With r²SCAN+rVV10, we obtain for cubic SrTiO3 (Pm-3m) a density of 5.15 g/cm³ and a cohesive energy of 6.61 eV/atom. In experiments on it, the density is 5.13 g/cm³ (isometric, single crystal).

With optB86b-vdW, we obtain for calcium copper telluride (CaCu2Te2) (R-3m) a net moment of 0.00 μB/atom.